Calculated properties

formula, symmetry, system, theory, result
PtRhMo2, Pmm2, +0.8% (100) biaxial strain, DFT-PBEsol, distance from molybdenum to the furthest atom in its first coordination sphere 2.795 Å; (100) out-of-plane strain -0.872 %
ordered Mg0.5Hg0.5Te, P4/mmm, -, DFT (LDA), mean density of states in a window of roughly ±0.4 eV centred on EF 0.351 states/eV per atom